DFT results

## PtNiGeSi (Pm), at 2.5 GPa
DFT (PBEsol) results
average DOS within approximately ±0.2 eV of the Fermi level: 0.263 states/eV per atom

## BaHgPb (C2/m), +1.5% biaxial strain in the (001) plane
DFT (PBE) results
average DOS within approximately ±0.2 eV of the Fermi level: 0.287 states/eV per atom
strain energy: 2.779 meV/atom
average in-plane stress (σ_xx + σ_yy)/2 (tensile > 0): 0.822 GPa

## Si₂GeSn (R3m), under uniaxial strain of -1% in the [0001] direction
DFT (PBEsol) results
average DOS within approximately ±0.2 eV of the Fermi level: 0.056 states/eV per atom

## ScMnC₂ (R-3m)
DFT (PBEsol) results
average DOS within approximately ±0.2 eV of the Fermi level: 0.494 states/eV per atom
average v_F: 3.643 10⁵ m/s
spin polarisation in the vicinity of the Fermi level: 31.17 %
largest local magnetic moment (spin contribution): 1.966 μB

## Ti₅C₂N₃ (I4/mmm)
DFT (PBE) results
average DOS within approximately ±0.2 eV of the Fermi level: 0.336 states/eV per atom

## MoIr3 (P63/mmc)
r2SCAN meta-GGA results
remark: doubtful
average DOS within approximately ±0.2 eV of the Fermi level: 0.650 states/eV per atom

## TiTaCN (P3m1)
DFT (PBEsol) results
average DOS within approximately ±0.2 eV of the Fermi level: 0.742 states/eV per atom
average v_F: 2.608 10⁵ m/s
orientationally averaged unscreened plasma frequency: 3.963 eV
Drude plasma frequency for light polarized in the basal plane: 4.354 eV
intraband plasma energy for polarisation parallel to the c axis: 3.032 eV
(ρλ)_avg over directions: 9.989 10⁻¹⁶ Ω m²

## NaCl-type zinc(II) sulfide
DFT-LDA results
average DOS within approximately ±0.2 eV of the Fermi level: 0.276 states/eV per atom
average v_F: 3.751 10⁵ m/s

## Al₂Cu (C2/m)
DFT (PBE) results
average DOS within approximately ±0.2 eV of the Fermi level: 0.306 states/eV per atom

## TaVCSn (Pmm2), at the lattice parameters of GeVCSn
DFT (PBE) results
average DOS within approximately ±0.2 eV of the Fermi level: 0.885 states/eV per atom
average v_F: 1.667 10⁵ m/s

## D0a NbNi₃, under biaxial strain of -3% in the (001) plane
DFT (PBE) results
average DOS within approximately ±0.2 eV of the Fermi level: 0.620 states/eV per atom
strain energy: 26.44 meV/atom
average in-plane stress (σ_xx + σ_yy)/2 (tensile > 0): -11.34 GPa

## PtIn₂ (I4/mcm), at the lattice parameters of PtTl₂
r2SCAN meta-GGA results
remark: doubtful
average DOS within approximately ±0.2 eV of the Fermi level: 0.344 states/eV per atom

## WMoSi₄ (C2/m)
BLYP results
average DOS within approximately ±0.2 eV of the Fermi level: 0.091 states/eV per atom

## HfWSiPd (Pmmm), at the lattice parameters of HfWSiGe
DFT (PBE) results
average DOS within approximately ±0.2 eV of the Fermi level: 0.602 states/eV per atom
average v_F: 3.411 10⁵ m/s

## MgIn₃ (Pm-3m)
SCAN results
average DOS within approximately ±0.2 eV of the Fermi level: 0.356 states/eV per atom
average v_F: 13.23 10⁵ m/s

## La₃Sc (Imm2), under uniaxial strain of -2.4% in the [010] direction
DFT (PBEsol) results
remark: doubtful: the average over energy may be far from the value at the Fermi level itself, and can even change the other way
average DOS within approximately ±0.2 eV of the Fermi level: 1.724 states/eV per atom

## SnMoSe₄ (P-6m2)
DFT-LDA results
average DOS within approximately ±0.2 eV of the Fermi level: 0.322 states/eV per atom

## MgY₂NiLi (Cmmm)
LAK results
average DOS within approximately ±0.2 eV of the Fermi level: 0.613 states/eV per atom

## In₄C₂Sn (R3m), +4.5% biaxial (0001) strain at constant perpendicular cell length
rev-vdW-DF2 results
average DOS within approximately ±0.2 eV of the Fermi level: 0.310 states/eV per atom
strain energy: 31.46 meV/atom
average in-plane stress (σ_xx + σ_yy)/2 (tensile > 0): 5.014 GPa

## LaYV₂O₆ (P-3m1), ISPIN = 1
DFT (PBEsol) results
average DOS within approximately ±0.2 eV of the Fermi level: 1.183 states/eV per atom
energy relative to the ferromagnetically initialized configuration: 322.4 meV per V atom

## CaAl₂Ge₂ (P-3m1)
DFT-LDA results
average DOS within approximately ±0.2 eV of the Fermi level: 0.118 states/eV per atom

## GeSiCSn (R3m), +2% uniaxial strain along [0001], other dimensions held
rSCAN results
average DOS within approximately ±0.2 eV of the Fermi level: 0.033 states/eV per atom

## WMo₃N₄ (P-3m1), under biaxial strain of +4.5% in the (0001) plane
optB88-vdW results
average DOS within approximately ±0.2 eV of the Fermi level: 0.439 states/eV per atom

## TiPtSTe₃, 2D slab, in-plane strain: +0.75%, biaxial
r2SCAN+rVV10 results
remark: doubtful
average DOS within approximately ±0.2 eV of the Fermi level: 0.178 states/eV per atom